Relaxed structures from a DFT study of MgZnO2 (Pmc21) with Ge on 6.25% of the Zn sites (1.3×10²¹ cm⁻³); ordered alloy, periodic array of neutral dopants, at the undoped r2SCAN lattice

They can include metastable forms, forms that only their symmetry keeps from distorting, and reference structures, such as a clean host or a free molecule. Many lattices were held, and may come from another functional.

A doped cell (1 Ge, 16 Mg, 32 O and 15 Zn atoms), relaxed in r2SCAN on the undoped crystal's lattice:
64
Lattice="6.5291 5.614 5.1527 -6.5291 -5.614 5.1527 6.5291 -5.614 -5.1527" pbc="T T T"
Zn 4.824 -3.729 -2.586
Ge 8.161 -3.798 -2.52
O 3.221 -4.699 -1.974
O 6.317 -4.776 -1.921
Zn 1.632 -7.434 -0.026
Mg 6.494 -4.675 0.031
Mg 3.259 -4.641 -0.009
Zn 1.632 -1.861 0.015
Zn 4.899 -1.867 0.001
Zn 8.161 -1.869 0.008
O 1.632 -9.334 0.591
O -0.002 -6.514 0.596
O 3.266 -6.514 0.596
O 8.161 -3.766 0.565
O 1.632 -3.74 0.599
O 4.88 -3.738 0.606
O -0.003 -0.905 0.603
O 3.268 -0.905 0.603
O 6.534 -0.914 0.596
O 9.789 -0.914 0.596
Mg -3.273 -6.571 2.591
Mg -0.024 -6.538 2.561
Mg 3.289 -6.538 2.561
Zn -1.636 -3.753 2.586
Zn 4.901 -3.753 2.586
Zn 1.632 -3.737 2.583
Zn 8.161 -3.743 2.567
Mg -0.034 -0.992 2.574
Mg 3.299 -0.992 2.574
Mg 6.531 -0.949 2.572
Mg 9.792 -0.949 2.572
Zn 4.969 1.885 2.566
Zn 8.161 1.886 2.565
O 1.632 -7.44 3.132
O 8.161 -1.864 3.147
O -1.635 -7.464 3.165
O -3.273 -4.7 3.177
O 0.002 -4.687 3.185
O 3.263 -4.687 3.185
O 6.537 -4.7 3.177
O -1.66 -1.887 3.166
O 4.925 -1.887 3.166
O 1.632 -1.845 3.161
O 3.476 0.838 3.231
O 6.573 0.915 3.179
Mg -3.249 -4.653 5.141
Mg 6.514 -4.653 5.141
Zn -1.63 -1.859 5.148
Zn 4.894 -1.859 5.148
Mg 6.534 0.973 5.144
Mg 0.006 -4.653 5.152
Mg 3.259 -4.653 5.152
Zn 1.632 -1.859 5.152
Mg 3.3 0.939 5.184
Zn 4.895 3.747 5.154
O -1.625 -3.744 5.731
O 1.632 -3.742 5.73
O 4.89 -3.744 5.731
O 0 -0.929 5.78
O 3.265 -0.929 5.78
O 4.913 1.876 5.758
Mg 0.009 -0.957 7.743
O 1.632 -1.858 8.334
O -1.63 -1.85 8.318

A doped cell (1 Ge, 16 Mg, 32 O and 15 Zn atoms), relaxed in r2SCAN on the undoped crystal's lattice:
64
Lattice="6.5291 5.614 5.1527 -6.5291 -5.614 5.1527 6.5291 -5.614 -5.1527" pbc="T T T"
Mg 3.315 -6.554 -2.553
Zn 4.825 -3.782 -2.554
Ge 8.08 -3.79 -2.579
O 3.1 -4.677 -2.018
O 5.788 -5.118 -1.644
Mg 3.322 -4.622 -0.066
Mg 0.037 -10.239 0.037
Zn 1.697 -7.404 -0.049
Mg 0.035 -4.658 -0.018
Zn 1.66 -1.863 0.026
Zn 4.908 -1.856 -0.002
Zn 8.198 -1.878 0.016
Mg 6.44 -4.7 0.087
O 8.135 -3.77 0.55
O 1.742 -9.296 0.631
O 0.046 -6.534 0.595
O 3.323 -6.491 0.572
O 1.662 -3.749 0.589
O 0.021 -0.892 0.618
O 3.286 -0.876 0.605
O 6.569 -0.914 0.561
O 9.811 -0.924 0.609
O 4.872 -3.679 0.691
Mg 3.343 -6.518 2.537
Zn -1.623 -3.864 2.527
Mg 6.546 -0.941 2.545
Zn 4.949 1.94 2.525
Zn 8.081 1.908 2.541
Mg 0.036 -6.61 2.559
Zn 1.663 -3.737 2.571
Zn 4.894 -3.698 2.649
Zn 8.18 -3.739 2.553
Mg -0.083 -1.033 2.594
Mg 3.26 -0.928 2.567
O 1.742 -7.547 3.084
O -3.283 -4.745 3.149
O 0.045 -4.748 3.146
O -1.681 -2.045 3.126
O 8.175 -1.86 3.134
O 3.239 1.034 3.104
O -1.611 -7.488 3.152
O 3.275 -4.687 3.221
O 6.55 -4.652 3.224
O 1.627 -1.837 3.153
O 4.899 -1.796 3.176
O 6.488 0.917 3.167
Mg 0.027 -4.652 5.111
Mg -3.196 -4.644 5.104
Zn -1.565 -1.825 5.09
Zn 1.628 -1.849 5.149
Mg 3.262 0.968 5.132
Mg 3.279 -4.651 5.191
Zn 4.923 -1.849 5.159
Zn 4.918 3.744 5.176
O -1.59 -3.734 5.709
O 1.635 -3.733 5.707
O 3.279 -0.899 5.724
O 4.909 1.838 5.693
O 4.922 -3.729 5.753
O 0.035 -0.953 5.865
Mg 3.27 -0.992 7.703
Mg 0.03 -0.924 7.808
O 1.646 -1.851 8.348
O -1.608 -1.833 8.344

A doped cell (1 Ge, 16 Mg, 32 O and 15 Zn atoms), relaxed in r2SCAN on the undoped crystal's lattice:
64
Lattice="6.5291 5.614 5.1527 -6.5291 -5.614 5.1527 6.5291 -5.614 -5.1527" pbc="T T T"
Zn 4.888 -3.734 -2.584
Ge 8.161 -3.63 -2.586
Mg 3.262 -6.529 -2.502
O 6.645 -4.729 -2.055
O 3.279 -4.658 -1.92
Zn 1.632 -7.495 0.048
Mg 6.558 -4.673 -0.027
Zn 1.632 -1.911 -0.015
Zn 4.933 -1.868 -0.005
Mg -0.012 -4.65 0.05
Mg 3.277 -4.65 0.05
Zn 8.161 -1.797 0.074
O 4.947 -3.758 0.544
O 1.632 -9.483 0.642
O 0.006 -6.544 0.63
O 3.259 -6.544 0.63
O 1.632 -3.771 0.616
O 8.161 -3.715 0.563
O -0.001 -0.963 0.584
O 3.266 -0.963 0.584
O 6.469 -0.901 0.716
O 9.854 -0.901 0.716
Zn -1.731 -3.664 2.54
Zn 4.996 -3.664 2.54
Mg 0.007 -1.032 2.548
Mg 3.257 -1.032 2.548
Mg -0.011 -6.448 2.607
Mg 3.275 -6.448 2.607
Zn 1.632 -3.808 2.623
Zn 8.161 -3.726 2.561
Zn 4.905 1.88 2.569
Zn 8.161 1.861 2.575
Mg 6.532 -0.915 2.65
O -0.13 -4.547 3.133
O 3.394 -4.547 3.133
O 3.148 0.885 3.098
O -1.607 -7.467 3.152
O -3.295 -4.698 3.176
O 6.56 -4.698 3.176
O 1.632 -1.89 3.172
O 8.161 -1.862 3.223
O -1.645 -1.815 3.208
O 4.91 -1.815 3.208
O 6.515 0.956 3.232
O 1.632 -6.552 3.548
Mg -3.229 -4.716 5.137
Mg 0.023 -4.704 5.099
Mg 3.242 -4.704 5.099
Mg 6.494 -4.716 5.137
Mg 3.236 0.941 5.126
Zn 4.86 3.746 5.148
Zn -1.626 -1.89 5.186
Zn 1.632 -1.898 5.153
Zn 4.89 -1.89 5.186
O -1.627 -3.78 5.75
O 1.632 -3.775 5.742
O 4.892 -3.78 5.75
O 4.847 1.856 5.696
O 0.01 -0.914 5.753
O 3.255 -0.914 5.753
Mg -0.001 -0.958 7.726
Mg 3.265 -0.958 7.726
O -1.658 -1.853 8.305
O 1.632 -1.867 8.303

A doped cell (1 Ge, 16 Mg, 32 O and 15 Zn atoms), relaxed in r2SCAN on the undoped crystal's lattice:
64
Lattice="6.5291 5.614 5.1527 -6.5291 -5.614 5.1527 6.5291 -5.614 -5.1527" pbc="T T T"
Zn 4.947 -3.758 -2.561
Ge 8.161 -3.772 -2.637
O 3.306 -4.68 -1.98
O 6.632 -4.644 -1.805
O 1.632 -9.35 -0.291
Zn 1.632 -7.442 -0.108
Mg 0.008 -4.666 -0.007
Mg 3.256 -4.666 -0.007
Zn 4.869 -1.859 -0.001
Zn 1.632 -1.842 0.021
Mg 6.533 -4.656 0.207
Zn 8.161 -1.89 0.161
O 0.029 -6.531 0.637
O 3.236 -6.531 0.637
O 1.632 -3.74 0.566
O 4.854 -3.73 0.58
O 0.006 -0.875 0.633
O 3.259 -0.875 0.633
O 6.499 -0.9 0.569
O 9.824 -0.9 0.569
O 8.161 -3.746 0.747
Mg 6.493 -0.922 2.534
Mg 9.83 -0.922 2.534
Mg 0.016 -6.579 2.616
Mg 3.248 -6.579 2.616
Zn -1.56 -3.723 2.563
Zn 1.632 -3.729 2.555
Zn 4.825 -3.723 2.563
Mg 0.012 -0.917 2.615
Mg 3.252 -0.917 2.615
Zn 8.161 1.848 2.599
Zn 4.846 1.856 2.592
Zn 8.161 -3.734 2.783
O -3.125 -4.782 3.021
O 6.389 -4.782 3.021
O 8.161 -1.707 3.037
O -1.607 -7.506 3.165
O 0.044 -4.703 3.194
O 3.221 -4.703 3.194
O 1.632 -1.853 3.154
O -1.619 -1.839 3.169
O 4.883 -1.839 3.169
O 6.487 0.934 3.173
O 1.632 -7.607 3.271
O 3.161 0.97 3.348
Mg -3.238 -4.681 4.999
Mg 6.503 -4.681 4.999
Zn 1.632 -1.888 5.141
Mg -0.005 -4.639 5.16
Mg 3.269 -4.639 5.16
Zn -1.675 -1.88 5.161
Zn 4.939 -1.88 5.161
Zn 4.925 3.755 5.152
Mg 3.261 0.958 5.359
O -0.012 -0.973 5.734
O 3.276 -0.973 5.734
O 4.94 1.884 5.733
O -1.669 -3.77 5.752
O 1.632 -3.759 5.765
O 4.934 -3.77 5.752
Mg -0.019 -1.034 7.695
Mg 3.283 -1.034 7.695
O -1.657 -1.892 8.317
O 1.632 -1.876 8.332
